Computed values

## reaction Rh(EtCp)(cod)* → Rh(cyclo[CH2CH2CHCHCH2CHCHCH])(EtCp)* + H* on Rh(111) precovered with 10.2 H per nm², 1.57 nm² cell, cod: 1,5-cyclooctadiene
r2SCAN+rVV10//rev-vdW-DF2 results
remark: the same calculation in rev-vdW-DF2 missed its lab check on clean surfaces' barriers; the slab's lower magnetic state isn't used
E_a from the adsorbed reactant: 0.56 eV
E_TS(covered) − E_TS(clean), both relative to the gas phase: 0.06 eV

## Si2H6(ad) → 2 SiH3(ad) on Si-terminated NbSi2(10-12), precovered with 13.7 Si per nm², 1.53 nm² cell
r2SCAN+rVV10//rev-vdW-DF2 results
remark: the same calculation in rev-vdW-DF2 missed its lab check on clean surfaces' barriers; the layer has a lower arrangement that the search missed
E_a from the adsorbed reactant: 0.92 eV
reverse E_a relative to isolated adsorbed products: 2.14 eV
saddle-point energy with respect to the gaseous reactant: 0.49 eV

## Mo(CH2CHCHCH2)(CH2CHCCH2)* fragmentation step giving Mo(CH2CHCHCH2)* + CH2CHCCH2* on an Mo(110) slab
optB88-vdW//rev-vdW-DF2 results
remark: the same calculation in rev-vdW-DF2 missed its lab check
E_a from the adsorbed reactant: 0.63 eV

## the reaction Co(CH2CHCH2)* → Co* + CH2CHCH2* on Co/Si-terminated CoSi2(110)
r2SCAN+rVV10//rev-vdW-DF2 results
remark: the same calculation in rev-vdW-DF2 missed its lab check
E_a from the adsorbed reactant: 0.49 eV

## Ir(acac)(CO)2(ads) → Ir(CH3C(O)CC(CH3)O)(CO)2(ads) + H(ads) on Ir(111) at a preadsorbed B coverage of 23.0 nm⁻², 1.61 nm² cell, acac: acetylacetonate
optB88-vdW//rev-vdW-DF2 results
remark: the same calculation in rev-vdW-DF2 missed its lab check on clean surfaces' barriers; the layer has a lower arrangement that the search missed; the search may have missed a lower arrangement of the layer
E_a from the adsorbed reactant: 2.44 eV
saddle-point energy with respect to the gaseous reactant: -0.11 eV
E_TS(covered) − E_TS(clean), both relative to the gas phase: 1.67 eV

## the reaction Ni(iPr-dad)* → Ni(CH3CH(CH2)NCHCHNCH(CH3)CH3)* + H* on Al-terminated NiAl(100), iPr-dad: 1,4-diisopropyl-1,4-diazabutadiene
r2SCAN+rVV10//rev-vdW-DF2 results
remark: the same calculation in rev-vdW-DF2 missed its lab check
E_a from the adsorbed reactant: 1.24 eV

## reaction H2* → 2 H* on Ni/Si-terminated NiSi(111) precovered with 6.9 Cl per nm², 1.16 nm² cell
rev-vdW-DF2 results
remark: this method missed its lab check on clean surfaces' barriers; DFT didn't follow the whole path
E_a from the adsorbed reactant: 0.59 eV
saddle-point energy with respect to the gaseous reactant: 0.51 eV

## the reaction HCO* → CO* + H* on Si-terminated ZrSi2(021) (axes c < a < b)
optB88-vdW//rev-vdW-DF2 results
remark: the same calculation in rev-vdW-DF2 missed its lab check
E_a from the adsorbed reactant: 1.01 eV

## the reaction SiCHCH2* → CH2CH* + Si* on Al/Cu-terminated θ-CuAl2(101)
RPBE//rev-vdW-DF2 results
E_a from the adsorbed reactant: 0.78 eV

## Al(CH3)2Cl2* → Al(CH3)2Cl* + Cl* on the Al-terminated D0₂₃ ZrAl3(110) surface
optB88-vdW//rev-vdW-DF2 results
remark: the same calculation in rev-vdW-DF2 missed its lab check
E_a from the adsorbed reactant: 0.49 eV

## CH3CH2CH2* → CH3CHCH2* + H* on Al/Ru-terminated RuAl(110)
rev-vdW-DF2 results
remark: this method missed its lab check
E_a from the adsorbed reactant: 0.08 eV

## reaction Ru(acac)2(CO)2* → Ru(acac)2(CO)* + CO* on Ru(10-15) precovered with 1.2 acac per nm², 1.69 nm² cell, acac: acetylacetonate
rev-vdW-DF2 results
remark: this method missed its lab check on clean surfaces' barriers
E_a from the adsorbed reactant: 0.51 eV

## the reaction CH3C(CH3)NCCH2* → CH3CCH3* + CH2CN* on Al/Cu-terminated η2-CuAl(001) (axes b < c < a)
optB88-vdW//rev-vdW-DF2 results
remark: the same calculation in rev-vdW-DF2 missed its lab check
E_a from the adsorbed reactant: 1.06 eV

## the reaction SiH4* → SiH3* + H* on Co/Si-terminated CoSi(100) precovered with 3.4 CH2CHCH2 per nm², 1.17 nm² cell
r2SCAN+rVV10//rev-vdW-DF2 results
remark: the same calculation in rev-vdW-DF2 missed its lab check on clean surfaces' barriers; the layer rearranges into a higher form than its reference, and a lower one may exist; it may split as it lands; the slab's lower magnetic state isn't used
E_a from the adsorbed reactant: 0.18 eV